DFT results

[PBEsol ΔSCF on r²SCAN+rVV10 geometries] amorphous Si₃N₄ surface bearing 4.3 F nm⁻² and 4.3 NH nm⁻², C atom (bonded to 3 H and Al; one of 2 alike) of intact adsorbed AlMe2Cl, at a coverage of 0.86/nm² (remark: not checked against measurements; one small patch, and a learned potential made the glass; the surface is metastable, as it has a lower form): ΔBE(C 1s) vs. C bonded to 3 H and Al in AlMe2Cl(g) = -2.20 eV